According to HSE12s, RuWO4 in I41md has a computed band gap of 1.2 eV. According to HSE06, La2Ir2Cu in Immm has a computed band gap of 0.0 eV. According to r²SCAN, Sc2TiGaO in P4/mmm has a computed band gap of 0.0 eV. According to r²SCAN, kesterite copper zinc tin sulphide (+1.2% biaxial strain in the (001) plane) has a computed band gap of 0.4 eV. At the TM level, ordered Hg0.2Zn0.8Te in I-4m2 (at 6 GPa) shows a computed band gap of 1.4 eV. According to SCAN0, MgGe2S2Se in Immm has a computed band gap of 1.8 eV. At the vdW-DF3-opt2 level, SnPtS2Se2 in C2/m shows a computed band gap of 0.2 eV. At the HISS level, La2RuGe in Amm2 shows a computed band gap of 0.0 eV.